DFT results

Task: estimate the GFN1-xTB (tight binding) result for tetragonal TiGeSi4N8 [I-4] (remark: doubtful).
Answer: hole effective mass mh* harmonically averaged over directions 3.457 m_0

Task: estimate the r2SCAN result for orthorhombic HfZrNb2N4 [Pmm2] ((001) plane strained biaxially by -2%).
Answer: lattice constant a 3.002 Å, length of lattice vector b 5.404 Å, c-axis lattice parameter 5.374 Å, crystal density 9.745 g/cm³, average nearest-neighbour interatomic distance 2.206 Å and shortest Nb–neighbor distance in the first coordination shell 2.207 Å